DFT results

Within r²SCAN-D4/SMD//B3LYP-D4, neutral Si–Ge bond hydrolysis in Si(GeH3)(OH)2–GeH3 (SiGe cluster model) in water (2 further explicit waters, in pure water, associative path) (remark: this method missed its lab check) is found to have a Gibbs free energy of the product complex relative to the separated reactants at 25 °C of -81.0 kJ/mol.